We ran PBE+D3(BJ) on a Ge dopant on an Al site (Ge_Al) (site 3 of 3) in ordered Ga0.625Al0.375Se (space group P3m1) (1 in every 9 substituted) and found that its substitution energy is 1.74 eV.
We ran GGA-PBE on Y substituting for Ca (4-fold site) in Ca2Sn (space group Pnma) (1 in 16) and found that its substitution energy is 0.27 eV.
We ran WC on a W dopant on a Ta site (W_Ta) (site 2 of 2) in ordered Ta0.8Nb0.2C (space group C2/m) (1 in every 12 substituted) (remark: doubtful: it includes the strain energy of another functional's geometry) and found that its substitution energy is 1.75 eV.
We ran PET-OMat-S (machine-learned potential) on a Sn dopant on a Cr site (Sn_Cr) in chromium dihydride (space group Fm-3m) (1 in every 8 substituted) (remark: not the ground state) and found that its substitution energy is 2.77 eV.